DFT results

Crystal & Symmetry & Case & Theory & Remark & Result \\
\hline
ordered Ba$_{0.5}$Ca$_{0.5}$RuO$_3$ & P4/mmm & on the lattice of BaSrRu2O6 & PBE & - & spin polarization near the Fermi level -7.36 % \\
O$_6$RuSnSr$_2$ & C2/m & - & SevenNet-l3i5 (machine-learned potential) & - & frequency of the lowest Γ-point optical mode (negative values denote imaginary frequencies) 77.30 cm-1 \\
GeO$_6$Si$_2$ & C222 & -1.5% biaxial strain in the (001) plane & PBEsol & doubtful: the differences between the cells may be largely numerical noise or rounding & electron effective mass m* 0.54 m_e \\
hexagonal-diamond germanium & - & +1.2% biaxial strain in the (10-10) plane & GFN1-xTB (tight binding) & - & frequency of the lowest Γ-point optical mode (negative values denote imaginary frequencies) 50.93 cm-1 \\
Cu$_5$NiTi$_4$ & P4/mmm & on the lattice of Ti4Co5Ni & LDA & doubtful & net magnetization 0.00 μB per atom \\
AlLiLu$_4$Se$_8$ & F-43m & -1.2% biaxial strain in the (110) plane & HSE06@PBE & - & computed E$_{gap}$ 1.39 eV \\
In$_2$N$_5$Sc$_2$Y & Cmmm & - & r²SCAN+rVV10 & - & computed E$_{gap}$ 1.05 eV \\
Al$_2$InSb$_3$ & P1 & +3% uniaxial strain along [001] & PBE & doubtful: it relaxed to a cell whose proportions differ from the given one's by over 8% & volume 32.6 A^3/atom \\
CuKN$_2$W & P-4m2 & - & WC & doubtful: it includes the strain energy of another functional's geometry & E$_f$ 0.08 eV per atom \\
Fe$_2$NiPt & P2/m & +3% uniaxial strain along [010] & PBE & - & volume 12.9 A^3/atom \\
ordered In$_{0.5}$Ga$_{0.5}$Te & - & sheet & optB88-vdW & doubtful & IP 5.45 eV \\
β-YDS & - & - & mBJ & - & computed direct gap E$_g$,dir 6.930 eV \\
Sr2HfRuO6 & I4/m & +3.38% shear strain between [110] and [001] & PBE & doubtful: the cells may differ in a second way, such as a distortion that only some of them made, so their differences needn't come from the stated change & density of electronic states g(E) within roughly 0.2 eV on either side of the Fermi level 0.283 states/eV per atom; spin polarization near the Fermi level -98.92 %; ΔE vs. the undeformed cell 1.997 meV atom⁻¹; shear stress 1.985 GPa \\
ordered W$_{0.5}$Mo$_{0.5}$Si$_2$ & C2/m & +2.25% biaxial strain in the (001) plane & PBEsol & - & density of electronic states g(E) within roughly 0.2 eV on either side of the Fermi level 0.121 states/eV per atom \\
ordered Ti$_{0.5}$Zr$_{0.5}$WSi$_2$ & Pmm2 & on the lattice of TiW2NbSi4 & PBE & - & density of electronic states g(E) within roughly 0.2 eV on either side of the Fermi level 0.454 states/eV per atom \\
AgAs$_4$CuLa$_2$ & P-4m2 & on the lattice of La2AgCuSb4 & PBE & - & average nearest-neighbor distance ⟨d$_{NN}$⟩ 2.988 Å; As-site bond distance averaged over the first neighbor shell 3.075 Å \\
TiTaC2 & P4/mmm & - & LDA & - & E$_f$ -0.85 eV per atom \\
Ta3Co8Al & C2/m & at 4.5 GPa & PW91 & - & density of electronic states g(E) within roughly 0.4 eV on either side of the Fermi level 0.664 states/eV per atom \\
Cr$_2$MnSb$_3$ & P-3m1 & +1% biaxial strain in the (0001) plane & LDA (VWN) & - & net magnetization 1.30 μB per atom \\
Ba2SnPbO6 & P4/mmm & - & PBE & - & crystal density 7.396 g cm⁻³; average nearest-neighbor distance ⟨d$_{NN}$⟩ 2.285 Å; unit cell dimension a 4.274 Å; c lattice constant 8.562 Å; mean Sn-site bond distance (CN = 6) 2.112 Å \\
HgPbSTe & P3m1 & on the lattice of CdHgSTe & PBE & without LO-TO splitting & maximum zone-center phonon frequency (no LO-TO splitting) 188 cm-1 \\
LuIn2Ga & P4/mmm & - & revTPSS & doubtful: it includes the strain energy of another functional's geometry & E$_f$ -0.43 eV per atom \\
chalcopyrite copper indium disulfide & I-42d & +1% biaxial strain in the (001) plane & PBE & - & ΔE vs. the undeformed cell 0.761 meV atom⁻¹; average of the two in-plane principal stresses (tension taken as positive) 0.665 GPa \\
CSiSn$_2$ & P-4m2 & - & LDA & - & frequency of the lowest Γ-point optical mode (negative values denote imaginary frequencies) 94.86 cm-1 \\
AlO$_6$Sc$_3$ & R3 & - & r2SCAN & - & volume 10.8 A^3/atom \\
In5GaN6 & Pmm2 & +1.5% biaxial strain in the (001) plane & MACE-MPA-0 (machine-learned potential) & - & volume 15.5 A^3/atom \\
MgAl2O4 & Imma & - & PBE+D3(BJ) & - & computed direct gap E$_g$,dir 4.545 eV \\
FeHO$_2$ & P-1 & - & rSCAN & - & computed direct gap E$_g$,dir 1.431 eV \\
CO$_4$Si & F-43m & - & r2SCAN & - & electron effective mass m* 0.66 m_e \\
GeN$_4$Si$_2$ & Cc & -0.5% uniaxial strain along [010] & PBE & - & longest Si bond length in the first coordination shell 1.785 Å; mean ε$_{trans}$ 0.127 % \\
Mo$_2$N$_3$Nb & P-6 & - & LAK & - & density of electronic states g(E) within roughly 0.2 eV on either side of the Fermi level 0.783 states/eV per atom \\
PbSi$_5$ & P3m1 & - & RPBE & - & volume 23.9 A^3/atom \\